DFT results

scalar-relativistic r²SCAN predicts that a pair of neutral Kr and Re atoms in vacuum (most stable electronic state found within the spin-unrestricted approach) has a net number of unpaired spins (0.35 Å apart) of 1, a net number of unpaired spins (0.4 Å apart) of 1, a net number of unpaired spins (0.45 Å apart) of 1, a net number of unpaired spins (0.5 Å apart) of 1, a net number of unpaired spins (0.6 Å apart) of 1 and a net number of unpaired spins (0.7 Å apart) of 1.
scalar-relativistic r²SCAN gives a pair of neutral Ti and Tc atoms in vacuum (most stable electronic state found within the spin-unrestricted approach) a net number of unpaired spins (0.25 Å apart) of 1, a net number of unpaired spins (0.3 Å apart) of 1, a net number of unpaired spins (0.35 Å apart) of 3, a net number of unpaired spins (0.4 Å apart) of 3, a net number of unpaired spins (0.45 Å apart) of 1 and a net number of unpaired spins (0.5 Å apart) of 1.
scalar-relativistic LDA gives a pair of neutral Xe and Ta atoms in vacuum (most stable electronic state found within the spin-unrestricted approach) (remark: unlike r2SCAN's) a net number of unpaired spins (0.5 Å apart) of 3, a net number of unpaired spins (1.8 Å apart) of 3, a net number of unpaired spins (2 Å apart) of 3, a net number of unpaired spins (2.2 Å apart) of 3, a net number of unpaired spins (2.4 Å apart) of 3 and a net number of unpaired spins (2.6 Å apart) of 3.
scalar-relativistic CCSD(T) gives a pair of neutral Cl and W atoms in vacuum (most stable electronic state found within the spin-unrestricted approach) (remark: unlike r2SCAN's) a net number of unpaired spins (1.8 Å apart) of 3.
scalar-relativistic CCSD(T) predicts that an isolated pair of neutral Ar and Ru atoms (lowest electronic state found, spin-unrestricted) (remark: less sure, as one determinant describes the pair poorly; unlike r2SCAN's) has a net number of unpaired spins (2.2 Å apart) of 2.
scalar-relativistic LDA predicts that an isolated pair of neutral Si and La atoms (lowest electronic state found, spin-unrestricted) (remark: unlike r2SCAN's) has a net number of unpaired spins (0.3 Å apart) of 5, a net number of unpaired spins (0.45 Å apart) of 1, a net number of unpaired spins (0.7 Å apart) of 1 and a net number of unpaired spins (0.8 Å apart) of 1.
scalar-relativistic CCSD(T) gives a pair of neutral Li atoms in vacuum (most stable electronic state found within the spin-unrestricted approach) (remark: unlike r2SCAN's) a net number of unpaired spins (0.5 Å apart) of 0.00 and a net number of unpaired spins (0.6 Å apart) of 0.00.
scalar-relativistic CCSD(T) gives a pair of neutral I and Re atoms in vacuum (most stable electronic state found within the spin-unrestricted approach) (remark: unlike r2SCAN's) a net number of unpaired spins (0.6 Å apart) of 2.
scalar-relativistic r²SCAN predicts that a pair of neutral Cl and Ti atoms in vacuum (most stable electronic state found within the spin-unrestricted approach) (remark: spin-contaminated, so the true ground state's may differ) has a net number of unpaired spins (0.45 Å apart) of 1 and a net number of unpaired spins (0.7 Å apart) of 1.
scalar-relativistic MP2 gives an isolated pair of neutral Ga and W atoms (lowest electronic state found, spin-unrestricted) (remark: unlike r2SCAN's) a net number of unpaired spins (1.1 Å apart) of 1.
scalar-relativistic r²SCAN predicts that a neutral gas-phase Bi atom (unrestricted Kohn–Sham, lowest solution located) (remark: lacks spin-orbit coupling, which matters here) has a net number of unpaired spins of 3.
scalar-relativistic Hartree-Fock predicts that a pair of neutral Si and Xe atoms in vacuum (most stable electronic state found within the spin-unrestricted approach) (remark: unlike r2SCAN's) has a net number of unpaired spins (0.45 Å apart) of 4.
scalar-relativistic CCSD(T) predicts that a pair of neutral Zr and Pt atoms in vacuum (most stable electronic state found within the spin-unrestricted approach) (remark: unlike r2SCAN's) has a net number of unpaired spins (0.35 Å apart) of 2.
scalar-relativistic r²SCAN predicts that a pair of neutral H and Pd atoms in vacuum (most stable electronic state found within the spin-unrestricted approach) has a net number of unpaired spins (0.6 Å apart) of 1, a net number of unpaired spins (0.7 Å apart) of 1, a net number of unpaired spins (0.8 Å apart) of 1, a net number of unpaired spins (0.9 Å apart) of 1, a net number of unpaired spins (1 Å apart) of 1 and a net number of unpaired spins (1.1 Å apart) of 1.
scalar-relativistic r²SCAN gives an isolated pair of neutral H and Si atoms (lowest electronic state found, spin-unrestricted) a net number of unpaired spins (0.6 Å apart) of 1, a net number of unpaired spins (0.7 Å apart) of 1, a net number of unpaired spins (0.8 Å apart) of 1, a net number of unpaired spins (0.9 Å apart) of 1, a net number of unpaired spins (1 Å apart) of 1 and a net number of unpaired spins (1.1 Å apart) of 1.
scalar-relativistic r²SCAN gives a pair of neutral O and I atoms in vacuum (most stable electronic state found within the spin-unrestricted approach) a net number of unpaired spins (0.5 Å apart) of 1, a net number of unpaired spins (0.6 Å apart) of 1, a net number of unpaired spins (0.7 Å apart) of 1, a net number of unpaired spins (0.8 Å apart) of 1, a net number of unpaired spins (0.9 Å apart) of 1 and a net number of unpaired spins (1 Å apart) of 1.